Q: What does DFT (PBEsol) give for monoclinic Mg₃HgS₂SeTe (space group Cm)?
A: The conduction-band effective mass is 0.15 m_e.

Q: What does DFT (PBEsol) give for orthorhombic Sc₂WN₄ (space group Fddd)?
A: The conduction-band effective mass is 0.35 m_e.

Q: What does r²SCAN+D3(BJ) give for monoclinic YSbO₄ (space group P2₁/c)?
A: The conduction-band effective mass is 0.44 m_e.

Q: What does SCAN+rVV10 give for monoclinic Sn₃O₂I₂ (space group C2/m)?
A: The conduction-band effective mass is 0.30 m_e.

Task: estimate the r²SCAN+D3(BJ) result for monoclinic Ca₂CdIBr₅ (space group Cm).
Answer: conduction-band effective mass 0.40 m_e

Task: estimate the TASK result for Ag2GaInO4 (space group P-3m1).
Answer: conduction-band effective mass 0.35 m_e

Q: What does r²SCAN+rVV10 give for tetragonal Cs₂TiBr₄Cl₂ (space group I4/mmm) (remark: doubtful)?
A: The conduction-band effective mass is 1.94 m_e.

Q: What does DFT (PBEsol) give for tetragonal Cu₂ZnHfS₄ (space group I4̄2m) (remark: doubtful)?
A: The conduction-band effective mass is 0.65 m_e.

Task: estimate the GFN1-xTB (tight binding) result for monoclinic BeAg₂IBr₃ (space group Cm).
Answer: conduction-band effective mass 0.49 m_e

Q: What does rVV10 give for rhombohedral BaBi₂S₄ (space group R3̄m)?
A: The conduction-band effective mass is 0.29 m_e.

Q: What does r²SCAN+SOC give for tetragonal Cs₂K₂Mg₄SbAs₃ (space group I4mm)?
A: The conduction-band effective mass is 0.19 m_e.

Q: What does r²SCAN-L give for orthorhombic Be₄Se₃O (space group Amm2)?
A: The conduction-band effective mass is 0.41 m_e.

Q: What does TASK give for Ga2AlPSb2 (space group Imm2)?
A: The conduction-band effective mass is 0.28 m_e.

Task: estimate the DFT (r2SCAN) result for trigonal CsHgInBr₆ (space group P312).
Answer: conduction-band effective mass 0.57 m_e

Q: What does DFT (PBEsol) give for rhombohedral CsTlO₂ (space group R3̄m)?
A: The conduction-band effective mass is 0.28 m_e.

Q: What does TASK give for monoclinic K₂LiTlI₄ (space group P2/m) (remark: doubtful)?
A: The conduction-band effective mass is 0.68 m_e.

Q: What does DFT (PBEsol) give for cubic KBaP (space group F4̄3m)?
A: The conduction-band effective mass is 0.26 m_e.

Task: estimate the MS1 result for Zn3S2Te (space group Imm2).
Answer: conduction-band effective mass 0.16 m_e

Task: estimate the DFT (r2SCAN) result for tetragonal Mg₆CdO₇ (space group I4/mmm).
Answer: conduction-band effective mass 0.46 m_e

Task: estimate the vdW-DF3-opt2 result for hexagonal CsAgS (space group P6₃/mmc).
Answer: conduction-band effective mass 0.10 m_e

Task: estimate the r²SCAN+SOC result for KCuC2 (space group P4/mmm).
Answer: conduction-band effective mass 0.52 m_e

Q: What does DFT (LDA) give for orthorhombic MgSbAs (space group Pna2₁)?
A: The conduction-band effective mass is 0.43 m_e.

Q: What does DFT (r2SCAN) give for orthorhombic Cd₃ZnSeTe₃ (space group Pmm2)?
A: The conduction-band effective mass is 0.10 m_e.

Task: estimate the OFR2 result for hexagonal LiBa₂AgAs₂ (space group P6̄m2) (remark: doubtful).
Answer: conduction-band effective mass 0.39 m_e

Task: estimate the DFT (r2SCAN) result for trigonal Pb₂CdSe₂Te (space group P3m1).
Answer: conduction-band effective mass 0.21 m_e

Q: What does r²SCAN+D3(BJ)-ATM give for AgZnAsSe4 (space group I-4) (remark: doubtful)?
A: The conduction-band effective mass is 0.17 m_e.

Task: estimate the DFT (PBEsol) result for monoclinic HfZrSi₄C₆ (space group Cm).
Answer: conduction-band effective mass 0.31 m_e

Q: What does HLE17 give for tetragonal CsRbGeCl₄ (space group I4mm)?
A: The conduction-band effective mass is 0.35 m_e.

Q: What does mBJ give for trigonal BaTa₂O₆ (space group P3̄1m) (remark: doubtful)?
A: The conduction-band effective mass is 4.52 m_e.

Task: estimate the DFT (PBEsol) result for K2NaH2F (space group Cm).
Answer: conduction-band effective mass 0.60 m_e

Q: What does DFT (PBEsol) give for rhombohedral Y₂CS (space group R3m) (remark: doubtful: the gap is so narrow that the bands may be inverted)?
A: The conduction-band effective mass is 0.16 m_e.

Task: estimate the hybrid DFT (HSE06) result for Al2SiTe (space group I-42d) (remark: doubtful).
Answer: conduction-band effective mass 0.33 m_e